Simulation summary

r2SCAN meta-GGA predicts that CuIr2Sn4 (space group R-3m, No. 166) has an ε″ (interband, 3 eV) of 12 and an ε″ (interband, 5 eV) of 9.7. r2SCAN meta-GGA predicts that Ag3CaZn (space group I4mm, No. 107) has an ε″ (interband, 0.5 eV) of 97, an ε″ (interband, 0.75 eV) of 44, an ε″ (interband, 1 eV) of 28, an ε″ (interband, 1.25 eV) of 20, an ε″ (interband, 1.5 eV) of 13 and an ε″ (interband, 2 eV) of 8.1. r2SCAN meta-GGA predicts that Y2RuGaC (space group P4/mmm) has an ε″ (interband, 0.5 eV) of 36, an ε″ (interband, 0.75 eV) of 23, an ε″ (interband, 1 eV) of 19, an ε″ (interband, 1.25 eV) of 17, an ε″ (interband, 1.5 eV) of 20 and an ε″ (interband, 2 eV) of 22. r2SCAN meta-GGA gives GeNiZn (space group P4/nmm, No. 129) an ε″ (interband, 3 eV) of 12 and an ε″ (interband, 5 eV) of 8.8. r2SCAN meta-GGA predicts that Y4Ag3In (space group R-3m) has an ε″ (interband, 0.5 eV) of 55, an ε″ (interband, 0.75 eV) of 26, an ε″ (interband, 1 eV) of 16, an ε″ (interband, 1.25 eV) of 14, an ε″ (interband, 1.5 eV) of 13 and an ε″ (interband, 2 eV) of 11. r2SCAN meta-GGA gives MoMnIrSi (space group F-43m) an ε″ (interband, 0.5 eV) of 14, an ε″ (interband, 0.75 eV) of 10, an ε″ (interband, 1 eV) of 19, an ε″ (interband, 1.25 eV) of 15, an ε″ (interband, 1.5 eV) of 14 and an ε″ (interband, 2 eV) of 24. r2SCAN meta-GGA gives C2HfTa3 (space group P-3m1, No. 164) an ε″ (interband, 3 eV) of 14 and an ε″ (interband, 5 eV) of 12. r2SCAN meta-GGA gives Al4Au2GeLa (space group P4/nmm, No. 129) an ε″ (interband, 3 eV) of 21 and an ε″ (interband, 5 eV) of 7.3. r2SCAN meta-GGA predicts that LaRh6Sn3Si (space group P-6m2) has an ε″ (interband, 0.5 eV) of 40, an ε″ (interband, 0.75 eV) of 39, an ε″ (interband, 1 eV) of 40, an ε″ (interband, 1.25 eV) of 27, an ε″ (interband, 1.5 eV) of 28 and an ε″ (interband, 2 eV) of 20. r2SCAN meta-GGA gives MoRhPd (space group I4mm) an ε″ (interband, 3 eV) of 21 and an ε″ (interband, 5 eV) of 7.0. r2SCAN meta-GGA predicts that CaRh2Sc (space group P4/mmm, No. 123) has an ε″ (interband, 0.5 eV) of 34, an ε″ (interband, 0.75 eV) of 36, an ε″ (interband, 1 eV) of 31, an ε″ (interband, 1.25 eV) of 21, an ε″ (interband, 1.5 eV) of 16 and an ε″ (interband, 2 eV) of 10. r2SCAN meta-GGA gives pentlandite-type Co8RhS8 an ε″ (interband, 0.5 eV) of 53, an ε″ (interband, 0.75 eV) of 37, an ε″ (interband, 1 eV) of 37, an ε″ (interband, 1.25 eV) of 29, an ε″ (interband, 1.5 eV) of 23 and an ε″ (interband, 2 eV) of 26. r2SCAN meta-GGA predicts that CuPdSn2 (space group P-3m1, No. 164) has an ε″ (interband, 0.5 eV) of 51, an ε″ (interband, 0.75 eV) of 43, an ε″ (interband, 1 eV) of 36, an ε″ (interband, 1.25 eV) of 25, an ε″ (interband, 1.5 eV) of 23 and an ε″ (interband, 2 eV) of 24. r2SCAN meta-GGA predicts that Al2Dy3Ni6 (space group Im-3m, No. 229) has an ε″ (interband, 0.5 eV) of 94, an ε″ (interband, 0.75 eV) of 63, an ε″ (interband, 1 eV) of 35, an ε″ (interband, 1.25 eV) of 26, an ε″ (interband, 1.5 eV) of 26 and an ε″ (interband, 2 eV) of 29. r2SCAN meta-GGA predicts that Al5PtY (space group P4/mmm, No. 123) has an ε″ (interband, 3 eV) of 15 and an ε″ (interband, 5 eV) of 11. r2SCAN meta-GGA predicts that Mg6PdRh2 (space group P-3m1, No. 164) has an ε″ (interband, 3 eV) of 11 and an ε″ (interband, 5 eV) of 4.3. r²SCAN+rVV10 predicts that Sc3Te4 (space group Cmmm) has an ε″ (interband, 3 eV) of 7.6 and an ε″ (interband, 5 eV) of 7.7. r2SCAN meta-GGA predicts that Cu2GaPt (space group P4/mmm, No. 123) has an ε″ (interband, 3 eV) of 12 and an ε″ (interband, 5 eV) of 6.9. r2SCAN meta-GGA gives Al2Ni3Ti (space group P4/mmm, No. 123) an ε″ (interband, 3 eV) of 14 and an ε″ (interband, 5 eV) of 11. r2SCAN meta-GGA predicts that ThCr2Si2-type CeIr2Si2 has an ε″ (interband, 0.5 eV) of 40, an ε″ (interband, 0.75 eV) of 43, an ε″ (interband, 1 eV) of 31, an ε″ (interband, 1.25 eV) of 25, an ε″ (interband, 1.5 eV) of 24 and an ε″ (interband, 2 eV) of 20. r2SCAN meta-GGA predicts that Pa2CoC2 (space group I4/mmm) has an ε″ (interband, 0.5 eV) of 32, an ε″ (interband, 0.75 eV) of 24, an ε″ (interband, 1 eV) of 26, an ε″ (interband, 1.25 eV) of 18, an ε″ (interband, 1.5 eV) of 17 and an ε″ (interband, 2 eV) of 18. r2SCAN meta-GGA gives HfRuSi (space group P-62m, No. 189) an ε″ (interband, 0.5 eV) of 13, an ε″ (interband, 0.75 eV) of 21, an ε″ (interband, 1 eV) of 20, an ε″ (interband, 1.25 eV) of 20, an ε″ (interband, 1.5 eV) of 17 and an ε″ (interband, 2 eV) of 22. r²SCAN+rVV10 predicts that AuBi2Sb2 (space group C2/m, No. 12) has an ε″ (interband, 0.5 eV) of 150, an ε″ (interband, 0.75 eV) of 127, an ε″ (interband, 1 eV) of 71, an ε″ (interband, 1.25 eV) of 44, an ε″ (interband, 1.5 eV) of 26 and an ε″ (interband, 2 eV) of 11. r2SCAN meta-GGA gives C2Cr3Ge (space group P63/mmc, No. 194) an ε″ (interband, 3 eV) of 14 and an ε″ (interband, 5 eV) of 11. r2SCAN meta-GGA gives Ru3Sc5 (space group P63/mcm, No. 193) an ε″ (interband, 0.5 eV) of 44, an ε″ (interband, 0.75 eV) of 41, an ε″ (interband, 1 eV) of 45, an ε″ (interband, 1.25 eV) of 36, an ε″ (interband, 1.5 eV) of 25 and an ε″ (interband, 2 eV) of 28. r2SCAN meta-GGA predicts that AuGa7La2 (space group P4mm, No. 99) has an ε″ (interband, 3 eV) of 17 and an ε″ (interband, 5 eV) of 6.7. r2SCAN meta-GGA gives Cu4MgSi3Sr2 (space group P-4m2, No. 115) an ε″ (interband, 0.5 eV) of 52, an ε″ (interband, 0.75 eV) of 33, an ε″ (interband, 1 eV) of 24, an ε″ (interband, 1.25 eV) of 17, an ε″ (interband, 1.5 eV) of 16 and an ε″ (interband, 2 eV) of 9.2. r2SCAN meta-GGA gives La2Cu5Al12 (space group R-3m) an ε″ (interband, 0.5 eV) of 140, an ε″ (interband, 0.75 eV) of 82, an ε″ (interband, 1 eV) of 52, an ε″ (interband, 1.25 eV) of 44, an ε″ (interband, 1.5 eV) of 45 and an ε″ (interband, 2 eV) of 28. r2SCAN meta-GGA predicts that WMoC2 (space group Imm2) has an ε″ (interband, 3 eV) of 21 and an ε″ (interband, 5 eV) of 13. r2SCAN meta-GGA predicts that LaZn5 (space group P6/mmm, No. 191) has an ε″ (interband, 3 eV) of 13 and an ε″ (interband, 5 eV) of 7.6. r2SCAN meta-GGA gives Al3C4U2 (space group P63/mmc, No. 194) an ε″ (interband, 0.5 eV) of 7.3, an ε″ (interband, 0.75 eV) of 12, an ε″ (interband, 1 eV) of 13, an ε″ (interband, 1.25 eV) of 24, an ε″ (interband, 1.5 eV) of 8.8 and an ε″ (interband, 2 eV) of 10. r2SCAN meta-GGA predicts that LaMgRhSn2 (space group P4/nmm, No. 129) has an ε″ (interband, 3 eV) of 11 and an ε″ (interband, 5 eV) of 6.9.